Simulation summary

When PtRu6Ta5(001) (Immm) (film 12.7 angstroms in thickness) is calculated with MACE-MPA-0 (machine-learned potential), the surface energy per unit area is 2.57 J/m2. We ran DFT-r2SCAN on the (110) surface of AgCu9 (Pmmm) (8.3 Å film) (remark: doubtful) and found that its mean density of states in a window of roughly ±0.2 eV centred on EF is 0.363 states/eV per atom. We ran PET-MAD-S 1.6 (machine-learned potential) on MgSc7Rh2Ag6 (I4mm) and found that its G_Hill is 34.63 GPa, its VRH-averaged elastic modulus E is 91.70 GPa, its highest Γ-point phonon frequency of the simulation cell is 264.2 cm-1, its alloy formation enthalpy from the P4/mmm parent compounds Sc4RhAg3 and Mg4RhAg3 is 9.264 meV per atom, its Hill-averaged Poisson ratio is 0.324 and its longitudinal wave velocity of the polycrystalline aggregate is 4.501 km s⁻¹. We ran DFT-r2SCAN on Nb substituting for Cu in Cu2S4SnZn (I-42m) (substitution level 1/10) and found that its a-axis lattice constant is 5.449 Å, its c is 10.97 Å, its mean dopant–neighbour distance over the 4 closest atoms is 2.370 Å and its per-atom volume change ΔV/V0 is 2.767 %.